Computed values

single Cu adatom at an Ta-substituted B-type step of Cu(111), with every second edge atom replaced by Ta
functional: transition-state theory on PBEsol with r²SCAN+rVV10's prefactor
remark: the same calculation in r2SCAN+rVV10 missed its lab check on barriers; the adatom is metastable, as it's lower once it enters or rearranges the surface; the added element's arrangement is assumed; the prefactor is assumed, and may be tenfold off
exchange rate per path for step descent at 25 °C: 2.8e+10 s⁻¹
exchange rate per path for step descent at 100 °C: 6.6e+10 s⁻¹